compound	system	method	remark	result
Te + Hf system (two neutral atoms in free space)	state: lowest found, energy reference: free atoms	scalar-relativistic CCSD(T)	not checked against measurements; lacks spin-orbit coupling, which matters here	two-body interaction energy at 1.8 Å separation 8.477 eV; two-body interaction energy at 2 Å separation 0.506 eV; two-body interaction energy at 2.2 Å separation -3.050 eV; two-body interaction energy at 2.4 Å separation -4.301 eV
an isolated pair of neutral Ru and Sb atoms	lowest electronic state found, relative to the separate atoms	scalar-relativistic ωB97M-V	not checked against measurements	two-body interaction energy at 1.4 Å separation 45.30 eV; two-body interaction energy at 1.5 Å separation 28.41 eV; two-body interaction energy at 1.6 Å separation 17.30 eV; two-body interaction energy at 1.8 Å separation 5.191 eV; two-body interaction energy at 2 Å separation 0.169 eV; two-body interaction energy at 2.2 Å separation -1.555 eV
He + O system (two neutral atoms in free space)	state: lowest found, energy reference: free atoms	scalar-relativistic ωB97M-V	not checked against measurements	two-body interaction energy at 0.6 Å separation 17.37 eV; two-body interaction energy at 0.7 Å separation 8.827 eV; two-body interaction energy at 0.8 Å separation 5.037 eV; two-body interaction energy at 0.9 Å separation 3.384 eV; two-body interaction energy at 1 Å separation 2.674 eV; two-body interaction energy at 1.1 Å separation 2.381 eV
Cu + Ga system (two neutral atoms in free space)	state: lowest found, energy reference: free atoms	scalar-relativistic LDA	not checked against measurements	two-body interaction energy at 0.25 Å separation 9275.9 eV; two-body interaction energy at 0.3 Å separation 6056.0 eV; two-body interaction energy at 0.35 Å separation 4092.7 eV; two-body interaction energy at 0.4 Å separation 2752.5 eV; two-body interaction energy at 0.45 Å separation 1912.1 eV; two-body interaction energy at 0.5 Å separation 1374.6 eV
Rh + Pt system (two neutral atoms in free space)	state: lowest found, energy reference: free atoms	scalar-relativistic Hartree-Fock	not checked against measurements; lacks spin-orbit coupling, which matters here	two-body interaction energy at 1.1 Å separation 158.0 eV; two-body interaction energy at 1.2 Å separation 99.59 eV; two-body interaction energy at 1.3 Å separation 64.16 eV; two-body interaction energy at 1.4 Å separation 40.93 eV; two-body interaction energy at 1.5 Å separation 26.07 eV; two-body interaction energy at 1.6 Å separation 16.81 eV
P + Ge system (two neutral atoms in free space)	state: lowest found, energy reference: free atoms	scalar-relativistic ωB97M-V	not checked against measurements	two-body interaction energy at 1.1 Å separation 47.69 eV; two-body interaction energy at 1.2 Å separation 30.53 eV; two-body interaction energy at 1.3 Å separation 18.67 eV; two-body interaction energy at 1.4 Å separation 10.51 eV; two-body interaction energy at 1.5 Å separation 5.010 eV; two-body interaction energy at 1.6 Å separation 1.421 eV
Zn + Pd system (two neutral atoms in free space)	state: lowest found, energy reference: free atoms	scalar-relativistic ωB97M-V	not checked against measurements	two-body interaction energy at 2.2 Å separation -0.795 eV
an isolated pair of neutral Cl and Re atoms	lowest electronic state found, relative to the separate atoms	scalar-relativistic CCSD(T)	not checked against measurements; lacks spin-orbit coupling, which matters here; less sure, as one determinant describes the pair poorly	two-body interaction energy at 2 Å separation -2.382 eV
Ga + Sb system (two neutral atoms in free space)	state: lowest found, energy reference: free atoms	scalar-relativistic ωB97M-V	not checked against measurements	two-body interaction energy at 0.3 Å separation 9606.6 eV; two-body interaction energy at 0.35 Å separation 6461.0 eV; two-body interaction energy at 0.4 Å separation 4555.8 eV; two-body interaction energy at 0.45 Å separation 3232.1 eV; two-body interaction energy at 0.5 Å separation 2303.5 eV; two-body interaction energy at 0.6 Å separation 1264.2 eV
an isolated pair of neutral Na and In atoms	lowest electronic state found, relative to the separate atoms	scalar-relativistic PBE0	not checked against measurements	two-body interaction energy at 0.2 Å separation 9774.8 eV; two-body interaction energy at 0.25 Å separation 6007.9 eV; two-body interaction energy at 0.3 Å separation 3958.5 eV; two-body interaction energy at 0.35 Å separation 2761.6 eV; two-body interaction energy at 0.4 Å separation 1981.0 eV; two-body interaction energy at 0.45 Å separation 1431.5 eV
Sc + Te system (two neutral atoms in free space)	state: lowest found, energy reference: free atoms	scalar-relativistic LDA	not checked against measurements	two-body interaction energy at 1.2 Å separation 76.81 eV; two-body interaction energy at 1.3 Å separation 51.04 eV; two-body interaction energy at 1.4 Å separation 33.89 eV; two-body interaction energy at 1.5 Å separation 22.20 eV; two-body interaction energy at 1.6 Å separation 13.65 eV; two-body interaction energy at 1.8 Å separation 3.178 eV
Li + Sb system (two neutral atoms in free space)	state: lowest found, energy reference: free atoms	scalar-relativistic MP2	not checked against measurements	two-body interaction energy at 0.1 Å separation 10194.2 eV; two-body interaction energy at 0.125 Å separation 7035.1 eV; two-body interaction energy at 0.15 Å separation 5132.3 eV; two-body interaction energy at 0.2 Å separation 3058.6 eV; two-body interaction energy at 0.25 Å separation 1960.1 eV; two-body interaction energy at 0.3 Å separation 1300.5 eV